Computed values

[HISS] 4H-SiC (P63mc), S on C's site next to interstitial C, on the hexagonal site of C, net spin 0 μB at charge 0 and 1 μB at charge -1 (remark: it has rearranged away from the named sites; such values missed their lab check): relaxation energy (charge 0, from the geometry of charge -1) = 0.58 eV, Huang Rhys factor (charge 0, from the geometry of charge -1) = 9.3, effective phonon energy (charge 0, along the 0/-1 configuration coordinate) = 58 meV, effective phonon energy (charge -1, along the 0/-1 configuration coordinate) = 56 meV, emission width at 0 K (hole capture at charge -1) = 0.46 eV